Simulation summary

We ran r2SCAN+rVV10//rev-vdW-DF2 on H elimination from adsorbed Si2H6 to adsorbed SiH3SiH2 on Si-terminated PtSi(011) (lattice axes b < a < c) carrying 15.8 preadsorbed Si/nm² (1.58 nm² of surface per periodic cell) (remark: the same calculation in rev-vdW-DF2 missed its lab check on clean surfaces' barriers; the search may have missed a lower arrangement of the layer; the clean surface was searched harder than the layer) and found that its energy of the transition state less that on the clean surface, both relative to the gas is 0.43 eV.
We ran rev-vdW-DF2 on NH2NH adsorbed on a (211) rhodium surface already carrying 1.7 ethylcyclopentadienyl ligands per square nanometer (1.78 nm² of surface per periodic cell) and found that its net Bader charge on the adsorbate is -0.20 e, its work function change on adsorption is -0.11 eV and its highest harmonic wavenumber of the adsorbate is 3354 cm-1.
When a Zn atom (neighbours O at 1.92, 1.97, 2.00 and 2.21 Å; nearest metal Zn at 2.91 Å; 2.33 Å from the defect) at interstitial H (charge +1; as a hydroxyl; nearest metals Zn at 2.3 Å, Zn at 2.4 Å, Ga at 2.8 Å, Zn at 3.1 Å and Ga at 3.2 Å) in a-InGaZnO (In:Ga:Zn = 1:1:2) is calculated with r2SCAN (remark: not checked against measurements; a learned potential made the glass; without the cell's charged background, about 0.2 eV higher per unit of positive charge; with the core hole its sign may differ), the initial-state Zn 1s binding-energy shift (relative to its element's mean in the defect-free film) is 0.59 eV and the initial-state Zn 1s binding-energy shift (relative to the same atom without the defect) is 0.39 eV.
We ran r2SCAN+rVV10 on F2 adsorbed on GaN(0001) with NH2 on 3/4 of the top Ga atoms and NH3 on the remaining 1/4 (molecular adsorbate, areal density 0.95 nm⁻²) (remark: the slab has an unscreened polarization field; at best metastable, as a reacted form is lower in r2SCAN+rVV10) and found that its shortest nonbonded distance from adsorbate F to surface N is 2.53 Å and its largest change in F-F bond length on adsorption is 0.033 Å.
When (Si, Ce) co-doped monoclinic Hf0.5Zr0.5O2 (P21/c) with 3.12% Si and 3.12% Ce on the cation sites (zero external stress, random alloy modelled by one Hf15Zr15SiCeO64 SQS) is calculated with HSE06 (remark: not checked against measurements), the mean optical permittivity is 4.37.
We ran HSE06 on the N_O–Sr_Hf pair in HfO2 [Pca2_1, no. 29] (global-minimum configuration found for each charge state) (remark: not checked against measurements) and found that its relaxation volume (charge -1, Fermi level at the valence band top) is 13.8 Å³, its relaxation volume (charge -1, Fermi level at the conduction band bottom) is 12.4 Å³, its slope of the formation energy with tensile biaxial strain in the (001) plane (charge -1, Fermi level at the valence band top) is -200 meV/% and its slope of the formation energy with tensile strain under uniaxial stress along [100] (charge -1, Fermi level at the valence band top) is -74 meV/%.
We ran RPBE//r2SCAN+rVV10 on the reaction O-H* + O-InMe2* → (O)2InMe* + CH4 (later ligand exchange; following O-H* + InMe3 → O-InMe2* + CH4; the grafted In is bonded to one O and one OH of the surface) on hydroxylated wurtzite ZnO(0001), with 5.6 bridging OH per nm² (1.08 nm² cell) (remark: r2SCAN+rVV10 missed its lab check on barriers; may be largely strain; the polar slab has an unscreened field) and found that its activation barrier (from an intermediate) is 1.18 eV and its reverse barrier (largest rise from a minimum to a saddle) is 0.86 eV.
When the N_C–Ti_Si pair in 4H-SiC (4H polytype, charge 0, spin 1/2, on the hexagonal site of C and the quasi-cubic site of Si, about Cs symmetry, nucleus: Si with 4 C at 1.83 to 1.90 Å, 3.11 Å from the atom with the most spin, mean of 2 alike) is calculated with PBEsol on HSE06 geometries, the net spin on the atom (in its Voronoi cell) is 0.011 electrons.
We ran PBEsol ΔSCF on HSE06 geometries on an N atom (bonded to 2 Si at 1.63 Å with an angle of 121°; 3.8 Å from the defect's centre; 3.4 Å into the amorphous Si3N4 from the interface) at a Si dangling bond (backed by three N) with B in place of the Si (charge -2; 6.6 Å into the amorphous Si3N4 from the interface) in a stack of SiO2-on-Si3N4 structure (remark: atoms' shifts narrowly missed their lab check; one small model of the interface; its carriers may lie in a trap of the stack's own) and found that its core-level N 1s binding-energy shift (relative to the mean line inside the amorphous Si3N4 without the defect) is -3.04 eV, its initial-state part of the N 1s shift (relative to the mean line inside the amorphous Si3N4 without the defect) is -2.95 eV and its final-state (screening) part of the N 1s shift (relative to the mean line inside the amorphous Si3N4 without the defect) is -0.09 eV.
We ran ωB97M-V/SMD//B3LYP-D4 on the aqueous cleavage of the B-O bond of [BF3-OSiH3]⁻ (a cluster model of borosilicate glass) by acid hydrolysis with H3O⁺ (3 additional explicit water molecules, 1 M etchant, direct pathway without adduct formation) (remark: this method missed its lab check; the change with temperature is unreliable) and found that its Gibbs energy barrier at 80 °C (largest rise from the reactants or any minimum reached first) is 108.6 kJ/mol, its log10 of the Eyring rate per bond in s⁻¹ (80 °C, 1 mol/L of etchant) is -3.2, its Gibbs energy barrier at 160 °C (largest rise from the reactants or any minimum reached first) is 120.2 kJ/mol and its log10 of the Eyring rate per bond in s⁻¹ (160 °C, 1 mol/L of etchant) is -1.5.
When a P adatom on W(100) is calculated with transition-state theory on r2SCAN+rVV10 (remark: this method missed its lab check on barriers; the slab's magnetism may be an artefact), the rate per path of hopping in the second easiest direction (25 °C) is 2.8e-20 s⁻¹, the rate per path of hopping in the second easiest direction (100 °C) is 9.2e-14 s⁻¹, the rate per path of hopping in the second easiest direction (250 °C) is 2.5e-06 s⁻¹ and the rate per path of hopping in the second easiest direction (400 °C) is 0.034 s⁻¹.
When one Cd atom on free-standing monolayer 1T-TiS2 with one S vacancy in the upper face is calculated with HSE06+rVV10 on r2SCAN+rVV10 geometries (remark: the same calculation in r2SCAN+rVV10 missed its lab check), the binding energy (at its deepest site, against the free atom, positive if bound) is 1.11 eV, the energy relative to the free atom (at the transition state for passing through) is 1.38 eV, the energy relative to an adatom on the pristine sheet (at its deepest site) is -0.74 eV and the energy relative to an adatom on the pristine sheet (at the transition state for passing through) is 1.75 eV.
We ran optB88-vdW on rev-vdW-DF2 geometries on an ordered monolayer of the phosphonic acid C18H39O3P (R-PO(OH)2 → RPO3H* + ½ H2, R = octadecyl) on bare Ir(111) (4.49 molecules per nm², 2 per cell) (remark: not checked against measurements; a thicker slab probably binds a little more strongly; a proton has passed between the heads, so the equation gives their average form) and found that its reaction energy per molecule (from the uncoated surface and the gas, negative if favourable) is -3.33 eV.
When Cd-doped rock-salt MgO (8 Cd replacing Mg in 16 formula units) (one quasirandom arrangement, vanishing stress tensor, sp. gr. P1, pseudocubic directions labeled so that a ≤ b ≤ c) is calculated with LDA (remark: the same calculation in r2SCAN+rVV10 missed its lab check), the soft-mode frequency along a is 138 cm-1, the soft-mode frequency along b is 101 cm-1 and the soft-mode frequency along c is 101 cm-1.
When a V_N–F complex near the Si3N4/polar GaN interface (Si3N4/GaN interface #1 (Ga-polar, (0001)), 5.1 Å on the amorphous Si3N4 side) is calculated with HISS (remark: one site in one model; includes a wider rearrangement of the stack; its rebonding leaves an atom further out short of a bond; not checked against measurements), the binding energy (positive if bound) relative to a free F atom (Fermi level at the VBM of GaN) is 3.55 eV.
We ran TASK on O_i point defect near the interface of a-Al2O3 on a-In3GaZn2O8 (3.6 Å into the amorphous Al2O3 from interface 1, bonded to 1 Al + 1 In + 1 O at charge +1, bonded to 3 Al at charge -2) (remark: one site in one model; a metastable level in HSE06; the glass itself may hold the carrier; not converged with the cell's size; the same calculation in HSE06 missed its lab check) and found that its transition level above valence band of amorphous In3GaZn2O8 (0/-1) is 0.64 eV and its transition level above valence band of amorphous In3GaZn2O8 (-1/-2) is 0.83 eV.
We ran r2SCAN on an O atom (bonded to 2 In and 2 Zn; 3.65 Å from the defect) at an O vacancy with one H 3.4 Å away (charge -1; as H on metal; the missing O was bonded to 4 Zn; the metals nearest to the vacant site are In at 1.8 Å, Zn at 1.9 Å, Zn at 1.9 Å, Zn at 2.7 Å and Zn at 3.1 Å) in a-In-Zn-O (cation ratio In:Zn = 1:3) (remark: not checked against measurements; a learned potential made the glass; it may ionize in a larger cell; metals trap two of the electrons, and in HSE06 such forms are almost never as stable as charge +1; without the cell's charged background, about 0.2 eV higher per unit of positive charge; with the core hole its sign may differ) and found that its initial-state O 1s binding-energy shift (relative to its element's mean in the defect-free film) is -0.36 eV and its initial-state O 1s binding-energy shift (relative to the same atom without the defect) is -0.22 eV.
When Mo(cyclo[CCHCHCHCHCH])* → Mo* + cyclo[CCHCHCHCHCH]* on Si-terminated Mo5Si3(110) is calculated with r2SCAN+rVV10//rev-vdW-DF2 (remark: the same calculation in rev-vdW-DF2 missed its lab check; DFT didn't follow the whole path; the saddle is mainly another motion than the bond's breaking), the activation barrier from the adsorbed reactant is 2.52 eV.
We ran PBE0-D3(BJ)//ωB97X-D3(BJ) on the product complex of the gas-phase ligand exchange V(N(CH3)2)4 + SiH2Cl2 → V(N(CH3)2)3Cl + SiH2ClN(CH3)2 (doublet) (remark: not checked against measurements) and found that its enthalpy at 298 K relative to the separated reactants is -80.7 kJ/mol.
We ran r2SCAN on an O atom (bonded to 1 Ga and 2 Zn; to 1 In, 1 Ga and 2 Zn without the defect; 2.86 Å from the defect) at an O vacancy holding one H (charge -1; as H on metal; the missing O was bonded to 1 In, 1 Ga and 1 Zn; nearest metals Zn at 1.7 Å, In at 1.9 Å, Ga at 2.3 Å, Ga at 2.6 Å and Ga at 3.1 Å) in InGaZnO4 in the amorphous phase (remark: such values missed their lab check; a learned potential made the glass; it may ionize in a larger cell; metals trap two of the electrons, and in HSE06 such forms are almost never as stable as charge +1; the sign means little, as η is near 1) and found that its quadrupole coupling C_Q of ¹⁷O is 4.31 MHz and its field-gradient asymmetry η is 0.97.
We ran PBEsol ΔSCF on r2SCAN+rVV10 geometries on a C atom (bonded to H and 2 C, and to Ru of the surface) of intact adsorbed 2,2,6,6-tetramethyl-3,5-heptanedione (enol) on clean Ru(0001) (surface coverage 0.63 nm⁻²) (remark: its lab check passed, but had no case like this) and found that its core-level C 1s binding energy (from the Fermi level, calibrated to one measured line) is 284.33 eV.
We ran HSE06 at r2SCAN's lattice on the Li_Zn–Li_Zn pair in ZnSe (charge 0, Cs symmetry, local vibrational mode: the 2nd highest of 4) and found that its harmonic wavenumber (64-site cell, one k-point) is 425 cm-1.
We ran RPBE ΔSCF on r2SCAN+rVV10 geometries on a C atom (bonded to 3 H and C; one of 2 alike) of intact adsorbed acetylacetone (enol) on distorted, bare (100) slab of cubic TaN (surface coverage 0.65 nm⁻²) (remark: not checked against measurements; the thin slab distorts; the surface is metastable, as it has a lower form; the slab is probably too thin, so it may be 0.4 eV off; at best metastable, as a reacted form is lower) and found that its core-level C 1s binding-energy shift (relative to C bonded to 3 H and C in gaseous Hacac, a mean over 2 such atoms, after adding the adsorbate-free surface's work function) is -2.46 eV.
When a germanium dangling bond back-bonded to three germanium atoms near the interface of GeO2 with Ge(001) (0.9 Å into the Ge from interface 1, total charge 0, reaction: Ge• + H2O → Ge-OH + H) is calculated with HISS (remark: one path at one site in one model; the bonds that change differ from those named; the released atom ends up bonded, not free; an end point may not be fully relaxed; may include a change elsewhere in the stack; more than one step, with one saddle converged; not checked against measurements), the energy of the transition state relative to the neutral dangling bond alone and H2O in the gas is 1.83 eV.
When the gas-phase dissociation CuF(hfac)⁻ → CuF⁻ + hfac (hfac: hexafluoroacetylacetonato) is calculated with ωB97M-V//ωB97X-D3(BJ) (remark: not checked against measurements), the dissociation energy at 0 K is 5.11 eV.
When Co(CH2CHCH2)(CO)3 adsorbed on the Si-terminated CoSi2(111) surface precovered with 16.1 Si atoms/nm² (1.49 nm² of surface per periodic cell) is calculated with RPBE//rev-vdW-DF2 (remark: the same calculation in rev-vdW-DF2 missed its lab check on clean surfaces), the adsorption energy (negative if bound) is -0.05 eV.
When the 12 non-hydroxyl O atoms (those within 4 Å of the defect) at interstitial H (charge -1; as a hydroxyl; nearest metals Ga at 2.5 Å, Ga at 2.6 Å, In at 2.9 Å, In at 3.1 Å and Ga at 3.3 Å) in a-In-Ga-O (cation ratio In:Ga = 1:2) is calculated with r2SCAN (remark: not checked against measurements; a learned potential made the glass; it may ionize in a larger cell; metals trap two of the electrons, and in HSE06 such forms are almost never as stable as charge +1; without the cell's charged background, about 0.2 eV higher per unit of positive charge), the mean initial-state O 1s binding-energy shift (relative to the same atoms without the defect) is 0.10 eV.
We ran r2SCAN on r2SCAN+rVV10 geometries on an O atom (in CO2; bonded to C) of reacted CO2 (inserted into a surface Si-Si bond) on Si(100)-(2×1), with one NH2 and one H on each dimer, and every NH2 on the same side of the row (coverage 0.85 per nm²) (remark: other products may be lower; less sure, as electrons probably drifted into a level that the hole pulls down) and found that its Bader charge of O (with the core hole, counting its charge) is -0.68 e and its adsorbate's gain of Bader electrons with the core hole (which overstates the charge transfer) is 0.47.
We ran PBEsol on rescaled r2SCAN geometries on a F_i center in Ta4N3 [I4/mmm, no. 139] (a further low-energy defect structure, host N dislodged to an off-lattice position by F taking its site, 5 Ta and 4 N around the F atom, which lies 0.66 Å from the closest ideal N site) (remark: not checked against measurements) and found that its relative energy (above r2SCAN's most stable site, which has F next to 5 Ta and 3 N; without zero-point energy) is 0.38 eV.
When the reaction Al* + 3 F* + 2 PEt3(g) → Al vacancy + AlF3(PEt3)2(g) at a top Al atom (originally bonded to 3 O and 3 F) on fluorinated (0001)-oriented alpha-phase Al2O3, fluorine areal density 15.3×10¹⁴ cm⁻² (simulation cell with a 1.37 nm² cross-section parallel to the surface) is calculated with ωB97M-V//r2SCAN+rVV10 (remark: not checked against measurements), the overall reaction energy per atom removed is 2.40 eV.
We ran r2SCAN+rVV10 on the reaction OH* + tBuOH → OtBu* + H2O (surface group's replacement) on α-cristobalite SiO2(101) slab with 4.9 single Si–OH groups per square nanometer of surface (calculated in a cell of 1.63 square nanometers) (remark: not checked against measurements) and found that its adsorption energy before reaction (negative if bound) is -0.97 eV, its reaction energy (from the separated reactants to the separated products) is -0.13 eV, its reaction energy (from the separated reactants to the separated products, at the best site found) is -0.21 eV, its reaction energy (from the separated reactants to the adsorbed products, before desorption) is -0.78 eV and its desorption energy of the gaseous product is 0.65 eV.
We ran r2SCAN on terbium-doped Hf0.5Zr0.5O2, antipolar orthorhombic phase (Pbca), 18.8% of cation sites doped, 4.69% of oxygen sites vacant as compensation (zero external stress, random alloy modelled by one Hf13Zr13Tb6O61 SQS) (remark: not checked against measurements; the antipolar phase is strongly distorted; a more distorted form of the stress-free antipolar phase is lower) and found that its shortest edge of the pseudocubic cell is 5.129 Å, its middle edge of the pseudocubic cell is 5.157 Å and its longest edge of the pseudocubic cell is 5.244 Å.